DFT results

| Crystal | Symmetry | Method | Bulk elastic modulus [GPa] |
|---|---|---|---|
| CuSbSn | F-43m | PBEsol | 75 |
| Cu2YMg | Fm-3m | PBEsol | 77 |
| AuIr2Ca3 | P4/mmm | MACE-MPA-0 (machine-learned potential) | 67 |
| MgCaGe | P6_3mc | PET-OMAD-S (machine-learned potential) | 44 |